Calculated properties

TaN (space group P-62m), interstitial Zn
functional: PBEsol on r2SCAN geometries
remark: not checked against measurements; may not be converged with the cell's size; it pushes an atom of N off its site
heat of solution of Zn from bulk zinc: 7.68 eV

ruthenium dioxide (space group #136), B trapped at a vacancy of O, 4-fold O-coordinated B, including O vacancy formation, reference states α-rhombohedral B and the pure element for the removed O
functional: PBEsol on rescaled r2SCAN geometries
remark: not checked against measurements; run without spin, though r2SCAN would give the crystal moments
E_sol (no ZPE): 2.21 eV